BaCu2O5Y in No. 123, Co_Cu center, 1 in every 8 substituted | GGA-PBE | average DOS within approximately ±0.4 eV of the Fermi level 0.432 states/eV per atom | spin polarisation of the electronic states near the Fermi level -2.25 % | highest spin moment of any atom 1.121 Bohr magnetons
AlInPSb in No. 160 | RPBE+D3 | average DOS within approximately ±0.4 eV of the Fermi level 0.091 states/eV per atom